Computed values

Compound & Space group & System & Theory & Electron work function [eV] \\
\hline
Ru2CoNiAl4 & I4/mmm & (100) facet, 6.2 Å film & HISS & 4.80 \\